Calculated properties

With DFT (PBE), we obtain for a (11-20)-oriented ZrSiC2 surface (P6_3mc) (5.0 Å film) (remark: doubtful: it includes the strain energy of another functional's geometry) an E_surf of 1.59 J m-2.